Computed values

* R-3m Bi2Te3(0001) on P63/mmc MoSe2(0001): r²SCAN+rVV10 with HSE06 band edges valence band lineup (Bi2Te3 measured from MoSe2) 0.05 eV, conduction band lineup (Bi2Te3 measured from MoSe2) -1.25 eV
* La2Pt4AuSn3 (P-4m2): r2SCAN meta-GGA magnitude of CQ(Au) 159 MHz, highest-frequency Au NQR line 79.6 MHz
* tetragonal AgCuZnSiTe4 (I-4, #82): GW (G₀W₀@r²SCAN) theoretical min. direct gap 1.07 eV, theoretical band gap with SOC 0.89 eV, theoretical direct gap Eg,dir with spin-orbit coupling included 0.89 eV
* tetragonal NiAuIn4 (P4/mmm, #123): r2SCAN meta-GGA Vzz(Au) -3.19 ×10²¹ V/m², asymmetry parameter η of the Au EFG tensor 0.00, magnitude of CQ(Au) 42.2 MHz, highest-frequency Au NQR line 21.1 MHz
* Ba5NbN4F2 (Amm2): r2SCAN meta-GGA effective electron mass in the b direction 0.78 m_0, effective electron mass in the c direction 1.1 m_0, electron effective mass along [100] 1.4 m_0
* orthorhombic RbAuH (Cmmm, #65), recoil-free γ-ray resonance absorption by gold-197: r²SCAN+rVV10 QS(Au) -9.80 mm/s, Vzz(Au) -92.2 ×10²¹ V/m², asymmetry parameter η of the Au EFG tensor 0.11
* monoclinic La4IrTeSe2 (P2/m, #10): r²SCAN+rVV10 Vzz(Ir) -54.5 ×10²¹ V/m², asymmetry parameter η of the Ir EFG tensor 0.22, magnitude of CQ(Ir) 1076 MHz, highest-frequency Ir NQR line 542 MHz
* BaAgBiTe3 (P21/m), electrons: r²SCAN + SOC (remark: The undoped crystal's own electrons and holes change the coefficient by 10 μV/K or more up to 10¹⁹ per cm³ at 600 K and up to 10²⁰ at 900 K, and the second set's often at heavier doping and lower temperature too. Those values hang on the gap, and on giving electrons and holes the same relaxation time. r2SCAN usually makes a gap too narrow. HSE06 gives these bands a gap of 0.54 eV) S at carrier concentration 1e+21 cm⁻³ and T = 300 K -11 μV K⁻¹